{"compound": "bare Pd(111) slab", "system": "Si atom (bonded to N and 3 C) of intact adsorbed SiMe3(NMe2), coverage 0.95 per nm²", "method": "r²SCAN ΔSCF on r²SCAN+rVV10 geometries", "remark": "not checked against measurements", "core-level Si 2p3/2 binding-energy shift (relative to Si bonded to N and 3 C in gaseous SiMe3(NMe2), after adding the adsorbate-free surface's work function) [eV]": 0.09, "initial-state part of the Si 2p3/2 shift (relative to Si bonded to N and 3 C in gaseous SiMe3(NMe2), after adding the adsorbate-free surface's work function) [eV]": 1.89, "final-state (screening) part of the Si 2p3/2 shift (relative to Si bonded to N and 3 C in gaseous SiMe3(NMe2), after adding the adsorbate-free surface's work function) [eV]": -1.80}
{"compound": "β-Si3N4(0001) with 6.0 NH2 and 6.0 NH per nm²", "system": "Si atom (in C4H12N2Si; bonded to 2 N, and to N of the surface) of the adsorbed product of the step N-SiH(NMe2)2* + H → N-Si(NMe2)2* + H2 (earlier: SiH(NMe2)3 binds at N-H and loses NMe2 as HNMe2), coverage 0.67 per nm²", "method": "HSE06 ΔSCF on r²SCAN+rVV10 geometries", "remark": "not checked against measurements; the product may have lower forms", "ΔE_B(Si 2p3/2) vs. gas-phase SiH(NMe2)3 Si bonded to H and 3 N [eV]": -1.35}
{"compound": "OH-covered 4H-SiC (0001) face (one OH per topmost silicon atom)", "system": "Si atom (in SiH3; bonded to 3 H, and to O of the surface) of the adsorbed product of the step O-H* + SiH3(NiPr2) → O-SiH3* + HNiPr2, coverage 1.02 per nm²", "method": "HSE06 ΔSCF on r²SCAN+rVV10 geometries", "remark": "not checked against measurements; an idealized termination; the product may have lower forms", "Si 2p3/2 core-level shift with respect to gaseous SiH₃(NiPr₂) (its Si bound to 3 H and N) [eV]": -0.11}
{"compound": "hydroxylated α-Al₂O₃ (0001) facet with bridge-bonded OH at a surface concentration of 15.3/nm²", "system": "Si atom (in a molecule with no bond to the surface; bonded to N and 3 C) of intact adsorbed trimethyl(pyrrolidino)silane, coverage 0.73 per nm²", "method": "HSE06 ΔSCF on r²SCAN+rVV10 geometries", "remark": "not checked against measurements", "core-level Si 2p3/2 binding-energy shift (relative to Si bonded to N and 3 C in gaseous SiMe3(NC4H8)) [eV]": -0.62}